At the r²SCAN level, Fe3Al (space group P4/mmm) shows an interband ε2 (0.5 eV) of 64, an interband ε2 (0.75 eV) of 61, an interband ε2 (1 eV) of 31, an interband ε2 (1.25 eV) of 22, an interband ε2 (1.5 eV) of 18 and an interband ε2 (2 eV) of 18.

At the r²SCAN level, Y3RhIr2Al2Sn (space group Amm2) shows an interband ε2 (0.5 eV) of 72, an interband ε2 (0.75 eV) of 57, an interband ε2 (1 eV) of 35, an interband ε2 (1.25 eV) of 25, an interband ε2 (1.5 eV) of 23 and an interband ε2 (2 eV) of 13.

At the r²SCAN level, BaRuRhP2 (space group I-4m2) shows an interband ε2 (3 eV) of 11 and an interband ε2 (5 eV) of 7.7.

At the r²SCAN level, CoPt4Cu2 (space group Cmmm) shows an interband ε2 (0.5 eV) of 89, an interband ε2 (0.75 eV) of 80, an interband ε2 (1 eV) of 61, an interband ε2 (1.25 eV) of 45, an interband ε2 (1.5 eV) of 35 and an interband ε2 (2 eV) of 24.